First-principles data

Q: What does r2SCAN give for an O atom (neighbours Ga at 1.83 Å (which has 4 O), Ga at 1.86 Å (4 O), Zn at 1.99 Å (4 O)) in amorphous multicomponent oxide with In, Ga and Zn cations in a mole ratio of 1:3:2 (pristine structure from quench run 8) (remark: not checked against measurements; a learned potential made the glass)?
A: The O 1s binding energy shift in the initial-state approximation, relative to the O mean in the pristine film is 0.07 eV.

Q: What does r2SCAN give for an O atom (bonded to 2 In and 2 Zn; 3.74 Å from the defect) at an O vacancy with one H 3.3 Å away (charge -1; as H on metal; the missing O was bonded to 2 In and 2 Zn; the metals nearest to the vacant site are In at 1.6 Å, Zn at 1.8 Å, Zn at 2.0 Å, Zn at 2.3 Å and Zn at 3.6 Å) in amorphous multicomponent oxide with In, Ga and Zn cations in a mole ratio of 5:1:6 (remark: not checked against measurements; a learned potential made the glass; it may ionize in a larger cell; metals trap two of the electrons, and in HSE06 such forms are almost never as stable as charge +1; without the cell's charged background, about 0.2 eV higher per unit of positive charge; with the core hole its sign may differ)?
A: The O 1s binding energy shift in the initial-state approximation, relative to the O mean in the pristine film is -0.27 eV and the change in the atom's initial-state O 1s binding energy on introducing the defect is 0.01 eV.

Task: estimate the r2SCAN result for an O atom (bonded to 1 Ga and 3 Zn; 2.65 Å from the defect) at an O vacancy (charge +2; the missing O was bonded to 1 In, 2 Ga and 1 Zn; nearest metals Zn at 2.2 Å, Ga at 2.3 Å, Ga at 2.4 Å, In at 2.5 Å and Zn at 3.4 Å) in amorphous multicomponent oxide with In, Ga and Zn cations in a mole ratio of 3:1:2 (remark: not checked against measurements; a learned potential made the glass; without the cell's charged background, about 0.2 eV higher per unit of positive charge; with the core hole its sign may differ).
Answer: O 1s binding energy shift in the initial-state approximation, relative to the O mean in the pristine film 0.96 eV and change in the atom's initial-state O 1s binding energy on introducing the defect 0.53 eV

Q: What does r2SCAN give for an O atom (of a hydroxyl; neighbours Ga at 1.88 Å (which has 4 O), Zn at 1.94 Å (4 O); H at 0.981 Å; 0.98 Å from the defect) at interstitial H (charge +1; as a hydroxyl; nearest metals Zn at 2.3 Å, Zn at 2.3 Å, Ga at 2.4 Å, Zn at 2.5 Å and Ga at 3.0 Å) in amorphous gallium-zinc oxide (1:1 Ga:Zn) (remark: not checked against measurements; a learned potential made the glass; without the cell's charged background, about 0.2 eV higher per unit of positive charge; with the core hole its sign may differ)?
A: The O 1s binding energy shift in the initial-state approximation, relative to the O mean in the pristine film is 0.97 eV and the change in the atom's initial-state O 1s binding energy on introducing the defect is 1.30 eV.

Q: What does r2SCAN give for an O atom (bonded to 2 Ga and 1 Zn; 3.77 Å from the defect) at interstitial H (charge +1; as a hydroxyl; nearest metals Ga at 2.4 Å, Ga at 2.5 Å, Ga at 2.5 Å, Zn at 3.0 Å and Ga at 3.1 Å) in amorphous Ga-Zn oxide (Ga:Zn = 5:1) (remark: not checked against measurements; a learned potential made the glass; without the cell's charged background, about 0.2 eV higher per unit of positive charge; with the core hole its sign may differ)?
A: The O 1s binding energy shift in the initial-state approximation, relative to the O mean in the pristine film is 0.01 eV and the change in the atom's initial-state O 1s binding energy on introducing the defect is 0.07 eV.

Task: estimate the r2SCAN result for an O atom (bonded to 2 In and 2 Zn; 2.42 Å from the defect) at an O vacancy (charge +2; the missing O was bonded to 2 In and 2 Zn; nearest metals In at 2.2 Å, Zn at 2.2 Å, In at 2.4 Å, Zn at 2.5 Å and Zn at 3.2 Å) in amorphous In-Zn oxide (In:Zn = 1:5) (remark: not checked against measurements; a learned potential made the glass; the structure isn't a minimum in HSE06; without the cell's charged background, about 0.2 eV higher per unit of positive charge; with the core hole its sign may differ).
Answer: O 1s binding energy shift in the initial-state approximation, relative to the O mean in the pristine film 0.26 eV and change in the atom's initial-state O 1s binding energy on introducing the defect 0.52 eV

Task: estimate the r2SCAN result for an O atom (bonded to 1 In and 3 Zn; 3.63 Å from the defect) at an O vacancy (charge +2; the missing O was bonded to 1 Ga and 2 Zn; nearest metals Zn at 2.2 Å, Ga at 2.7 Å, Zn at 2.8 Å, Zn at 3.0 Å and Ga at 3.5 Å) in amorphous InGaZnO4 (cooled at 3 K/ps) (remark: not checked against measurements; a learned potential made the glass; includes a lasting rearrangement of the glass; without the cell's charged background, about 0.2 eV higher per unit of positive charge; with the core hole its sign may differ).
Answer: O 1s binding energy shift in the initial-state approximation, relative to the O mean in the pristine film 0.18 eV and change in the atom's initial-state O 1s binding energy on introducing the defect -0.04 eV

Task: estimate the r2SCAN result for an O atom (bonded to 2 Ga and 1 Zn; 2.87 Å from the defect) at interstitial H (charge +1; as a hydroxyl; nearest metals Ga at 2.3 Å, Zn at 2.6 Å, Zn at 2.6 Å, Ga at 3.1 Å and Zn at 3.1 Å) in amorphous Ga-Zn oxide (Ga:Zn = 2:1) (remark: not checked against measurements; a learned potential made the glass; without the cell's charged background, about 0.2 eV higher per unit of positive charge; with the core hole its sign may differ).
Answer: O 1s binding energy shift in the initial-state approximation, relative to the O mean in the pristine film -0.15 eV and change in the atom's initial-state O 1s binding energy on introducing the defect 0.07 eV

Q: What does r2SCAN give for an O atom (bonded to 1 In and 2 Ga; to 2 In and 2 Ga without the defect; 3.63 Å from the defect) at interstitial H (charge -1; as a hydroxyl; nearest metals Zn at 2.5 Å, In at 2.7 Å, In at 2.8 Å, In at 3.0 Å and Zn at 3.1 Å) in amorphous In-Ga-Zn oxide (In:Ga:Zn = 2:1:2) (remark: not checked against measurements; a learned potential made the glass; metals trap two of the electrons, and in HSE06 such forms are almost never as stable as charge +1; includes a lasting rearrangement of the glass; without the cell's charged background, about 0.2 eV higher per unit of positive charge; with the core hole its sign may differ)?
A: The O 1s binding energy shift in the initial-state approximation, relative to the O mean in the pristine film is -0.21 eV and the change in the atom's initial-state O 1s binding energy on introducing the defect is -0.39 eV.

Q: What does r2SCAN give for an O atom (bonded to 1 In, 1 Ga and 2 Zn; 3.60 Å from the defect) at an O vacancy with one H 2.3 Å away (charge -1; as H on metal; the missing O was bonded to 1 In, 2 Ga and 1 Zn; the metals nearest to the vacant site are Ga at 1.6 Å, In at 1.7 Å, Ga at 2.5 Å, Zn at 2.6 Å and In at 3.7 Å) in amorphous multicomponent oxide with In, Ga and Zn cations in a mole ratio of 1:2:1 (remark: not checked against measurements; a learned potential made the glass; metals trap two of the electrons, and in HSE06 such forms are almost never as stable as charge +1; without the cell's charged background, about 0.2 eV higher per unit of positive charge; with the core hole its sign may differ)?
A: The O 1s binding energy shift in the initial-state approximation, relative to the O mean in the pristine film is 0.41 eV and the change in the atom's initial-state O 1s binding energy on introducing the defect is 0.20 eV.

Task: estimate the r2SCAN result for an O atom (bonded to 2 In and 1 Ga; 3.86 Å from the defect) at an O vacancy (charge +2; the missing O was bonded to 4 In; nearest metals In at 2.2 Å, In at 2.4 Å, In at 2.5 Å, In at 2.5 Å and In at 3.0 Å) in amorphous multicomponent oxide with In, Ga and Zn cations in a mole ratio of 3:2:1 (remark: not checked against measurements; a learned potential made the glass; without the cell's charged background, about 0.2 eV higher per unit of positive charge; with the core hole its sign may differ).
Answer: O 1s binding energy shift in the initial-state approximation, relative to the O mean in the pristine film 0.09 eV and change in the atom's initial-state O 1s binding energy on introducing the defect -0.02 eV

Q: What does r2SCAN give for an O atom (bonded to 3 In; 3.07 Å from the defect) at interstitial H (charge +1; as a hydroxyl; nearest metals In at 2.5 Å, In at 2.5 Å, In at 2.6 Å, In at 2.9 Å and Ga at 3.0 Å) in amorphous indium-gallium oxide (2:1 In:Ga) (remark: not checked against measurements; a learned potential made the glass; without the cell's charged background, about 0.2 eV higher per unit of positive charge; with the core hole its sign may differ)?
A: The O 1s binding energy shift in the initial-state approximation, relative to the O mean in the pristine film is -0.53 eV and the change in the atom's initial-state O 1s binding energy on introducing the defect is 0.07 eV.

Task: estimate the r2SCAN result for an O atom (bonded to 1 In, 1 Ga and 2 Zn; 3.15 Å from the defect) at an O vacancy with one H 3.4 Å away (charge -1; as H on metal; the missing O was bonded to 2 In, 1 Ga and 1 Zn; the metals nearest to the vacant site are In at 1.9 Å, In at 1.9 Å, In at 2.5 Å, Zn at 2.5 Å and Ga at 3.3 Å) in amorphous multicomponent oxide with In, Ga and Zn cations in a mole ratio of 3:1:1 (remark: not checked against measurements; a learned potential made the glass; metals trap two of the electrons, and in HSE06 such forms are almost never as stable as charge +1; without the cell's charged background, about 0.2 eV higher per unit of positive charge; with the core hole its sign may differ).
Answer: O 1s binding energy shift in the initial-state approximation, relative to the O mean in the pristine film 0.11 eV and change in the atom's initial-state O 1s binding energy on introducing the defect 0.06 eV

Q: What does r2SCAN give for an O atom (bonded to 2 In and 1 Zn; 2.86 Å from the defect) at two interstitial H from a split H2 (charge 0; as one H on metal and a hydroxyl; the metals nearest to either H are Zn at 1.6 Å, Zn at 1.7 Å, In at 2.6 Å, Zn at 2.6 Å and In at 2.6 Å) in amorphous In-Zn oxide (In:Zn = 2:1) (remark: not checked against measurements; a learned potential made the glass; with the core hole its sign may differ)?
A: The O 1s binding energy shift in the initial-state approximation, relative to the O mean in the pristine film is -0.23 eV and the change in the atom's initial-state O 1s binding energy on introducing the defect is -0.05 eV.

Task: estimate the r2SCAN result for an O atom (bonded to 3 In and 1 Zn; 3.84 Å from the defect) at an O vacancy (charge +2; the missing O was bonded to 2 In and 2 Zn; nearest metals In at 2.1 Å, Zn at 2.2 Å, In at 2.6 Å, Zn at 2.8 Å and In at 3.4 Å) in amorphous multicomponent oxide with In, Ga and Zn cations in a mole ratio of 5:1:3 (remark: not checked against measurements; a learned potential made the glass; without the cell's charged background, about 0.2 eV higher per unit of positive charge; with the core hole its sign may differ).
Answer: O 1s binding energy shift in the initial-state approximation, relative to the O mean in the pristine film -0.10 eV and change in the atom's initial-state O 1s binding energy on introducing the defect -0.19 eV

Task: estimate the r2SCAN result for an O atom (bonded to 2 In, 1 Ga and 1 Zn; 3.42 Å from the defect) at interstitial H (charge -1; as a hydroxyl; nearest metals Zn at 2.4 Å, In at 2.5 Å, Zn at 2.7 Å, In at 2.8 Å and In at 3.0 Å) in amorphous multicomponent oxide with In, Ga and Zn cations in a mole ratio of 4:1:1 (remark: not checked against measurements; a learned potential made the glass; it may ionize in a larger cell; metals trap two of the electrons, and in HSE06 such forms are almost never as stable as charge +1; without the cell's charged background, about 0.2 eV higher per unit of positive charge; with the core hole its sign may differ).
Answer: O 1s binding energy shift in the initial-state approximation, relative to the O mean in the pristine film 0.02 eV and change in the atom's initial-state O 1s binding energy on introducing the defect -0.14 eV

Task: estimate the r2SCAN result for an O atom (bonded to 1 In and 2 Ga; 2.92 Å from the defect) at an O vacancy holding one H (charge +1; as H on metal; the missing O was bonded to 2 Ga; nearest metals Ga at 1.8 Å, Ga at 2.0 Å, Ga at 2.7 Å, In at 3.3 Å and In at 3.6 Å) in amorphous indium-gallium oxide (1:2 In:Ga) (remark: not checked against measurements; a learned potential made the glass; without the cell's charged background, about 0.2 eV higher per unit of positive charge; with the core hole its sign may differ).
Answer: O 1s binding energy shift in the initial-state approximation, relative to the O mean in the pristine film 0.56 eV and change in the atom's initial-state O 1s binding energy on introducing the defect 0.09 eV

Task: estimate the r2SCAN result for an O atom (bonded to 3 In; 3.16 Å from the defect) at an O vacancy with one H 3.4 Å away (charge -1; as H on metal; the missing O was bonded to 3 In and 1 Zn; the metals nearest to the vacant site are Zn at 1.6 Å, In at 1.9 Å, In at 1.9 Å, In at 2.8 Å and In at 3.4 Å) in amorphous indium-zinc oxide (1:1 In:Zn) (remark: not checked against measurements; a learned potential made the glass; it may ionize in a larger cell; metals trap two of the electrons, and in HSE06 such forms are almost never as stable as charge +1; without the cell's charged background, about 0.2 eV higher per unit of positive charge; with the core hole its sign may differ).
Answer: O 1s binding energy shift in the initial-state approximation, relative to the O mean in the pristine film -0.34 eV and change in the atom's initial-state O 1s binding energy on introducing the defect -0.23 eV

Q: What does r2SCAN give for an O atom (bonded to 1 In and 3 Zn; 3.39 Å from the defect) at an O vacancy holding one H (charge -1; as H on metal; the missing O was bonded to 1 Ga and 3 Zn; nearest metals Zn at 1.5 Å, Ga at 1.7 Å, Zn at 2.0 Å, Zn at 2.3 Å and Ga at 3.4 Å) in amorphous multicomponent oxide with In, Ga and Zn cations in a mole ratio of 1:3:6 (remark: not checked against measurements; a learned potential made the glass; metals trap two of the electrons, and in HSE06 such forms are almost never as stable as charge +1; without the cell's charged background, about 0.2 eV higher per unit of positive charge; with the core hole its sign may differ)?
A: The O 1s binding energy shift in the initial-state approximation, relative to the O mean in the pristine film is -0.15 eV and the change in the atom's initial-state O 1s binding energy on introducing the defect is -0.13 eV.

Task: estimate the r2SCAN result for an O atom (of a hydroxyl; neighbours Zn at 1.88 Å (which has 4 O), In at 2.11 Å (6 O); H at 0.980 Å; 0.98 Å from the defect) at interstitial H (charge -1; as a hydroxyl; nearest metals Zn at 2.3 Å, Ga at 2.5 Å, In at 2.7 Å, In at 3.0 Å and Ga at 3.1 Å) in amorphous In-Ga-Zn oxide (In:Ga:Zn = 2:3:1) (remark: not checked against measurements; a learned potential made the glass; it may ionize in a larger cell; metals trap two of the electrons, and in HSE06 such forms are almost never as stable as charge +1; includes a lasting rearrangement of the glass; without the cell's charged background, about 0.2 eV higher per unit of positive charge; with the core hole its sign may differ).
Answer: O 1s binding energy shift in the initial-state approximation, relative to the O mean in the pristine film 0.22 eV and change in the atom's initial-state O 1s binding energy on introducing the defect 0.79 eV

Q: What does r2SCAN give for an O atom (neighbours Ga at 1.85 Å (which has 4 O), Ga at 1.87 Å (5 O), Ga at 1.93 Å (5 O)) in amorphous indium-gallium oxide (1:5 In:Ga) (pristine structure from quench run 3) (remark: not checked against measurements; a learned potential made the glass)?
A: The O 1s binding energy shift in the initial-state approximation, relative to the O mean in the pristine film is -0.02 eV.

Task: estimate the r2SCAN result for an O atom (neighbours Ga at 1.81 Å (which has 4 O), Ga at 1.92 Å (6 O), Ga at 1.94 Å (5 O)) in amorphous multicomponent oxide with In, Ga and Zn cations in a mole ratio of 1:4:1 (pristine structure from quench run 4) (remark: not checked against measurements; a learned potential made the glass).
Answer: O 1s binding energy shift in the initial-state approximation, relative to the O mean in the pristine film -0.02 eV

Task: estimate the r2SCAN result for an O atom (bonded to 4 In; 2.83 Å from the defect) at an O vacancy with one H 2.6 Å away (charge -1; as H on metal; the missing O was bonded to 2 In and 1 Ga; the metals nearest to the vacant site are Ga at 1.6 Å, In at 1.9 Å, In at 2.0 Å, Ga at 3.6 Å and In at 3.7 Å) in amorphous indium-gallium oxide (1:1 In:Ga) (remark: not checked against measurements; a learned potential made the glass; metals trap two of the electrons, and in HSE06 such forms are almost never as stable as charge +1; without the cell's charged background, about 0.2 eV higher per unit of positive charge; with the core hole its sign may differ).
Answer: O 1s binding energy shift in the initial-state approximation, relative to the O mean in the pristine film -0.04 eV and change in the atom's initial-state O 1s binding energy on introducing the defect -0.18 eV

Task: estimate the r2SCAN result for an O atom (bonded to 3 Ga; 2.79 Å from the defect) (the lower in shift of 2 such) at an O vacancy holding one H (charge +1; as H on metal; the missing O was bonded to 3 Ga; nearest metals Ga at 1.9 Å, Ga at 2.2 Å, Ga at 2.2 Å, Ga at 3.2 Å and Ga at 3.4 Å) in amorphous Ga2O3 (remark: not checked against measurements; a learned potential made the glass; without the cell's charged background, about 0.2 eV higher per unit of positive charge; with the core hole its sign may differ).
Answer: O 1s binding energy shift in the initial-state approximation, relative to the O mean in the pristine film 0.33 eV and change in the atom's initial-state O 1s binding energy on introducing the defect -0.06 eV